DFT results

Formula & Case & Method & Remark & Result \\
\hline
amorphous InGaZnO$_{4}$ (a-InGaZnO$_{4}$) & Zn atom (bonded to 4 O; to 3 O without the defect; 3.47 Å from the defect) at an O vacancy holding one H (charge -1; as H on metal; the missing O was bonded to 1 In, 1 Ga and 2 Zn; nearest metals Zn at 1.9 Å, Zn at 2.1 Å, In at 2.7 Å, Ga at 2.7 Å and Zn at 3.1 Å) & LAK on r2SCAN geometries & such values missed their lab check; a learned potential made the glass; metals trap two of the electrons, and in HSE06 such forms are almost never as stable as charge +1 & ⁶⁷Zn quadrupolar coupling constant C_Q 7.6 MHz \\
a-InZnO (In:Zn = 1:3) & Zn atom (bonded to 4 O; 3.58 Å from the defect) (the lower in coupling of 2 such) at interstitial H (charge -1; as H on metal; nearest metals Zn at 1.7 Å, Zn at 1.7 Å, Zn at 2.6 Å, Zn at 2.6 Å and Zn at 2.7 Å) & LAK on r2SCAN geometries & such values missed their lab check; a learned potential made the glass; usually not the lowest form at this charge; the sign means little, as η is near 1 & ⁶⁷Zn quadrupolar coupling constant C_Q -23.4 MHz \\
amorphous In-Ga-Zn oxide (In:Ga:Zn = 1:1:4) & Zn atom (bonded to 4 O; 3.47 Å from the defect) at interstitial H (charge +1; as a hydroxyl; nearest metals Zn at 2.3 Å, Zn at 2.4 Å, Zn at 2.4 Å, Zn at 2.6 Å and Zn at 2.7 Å) & HSE06 on r2SCAN geometries & such values missed their lab check; a learned potential made the glass; includes a lasting rearrangement of the glass & ⁶⁷Zn quadrupolar coupling constant C_Q -10.6 MHz \\
a-InZnO (In:Zn = 1:1) & Zn atom (neighbours O at 1.94, 1.94, 2.03, 2.25 and 2.27 Å; nearest metal Zn at 2.94 Å; 2.42 Å from the defect) at interstitial H (charge +1; as a hydroxyl; nearest metals Zn at 2.4 Å, In at 2.5 Å, Zn at 2.6 Å, In at 2.6 Å and In at 2.7 Å) & DFT (r2SCAN) & such values missed their lab check; a learned potential made the glass & ⁶⁷Zn quadrupolar coupling constant C_Q -22.6 MHz; η (EFG) 0.78 \\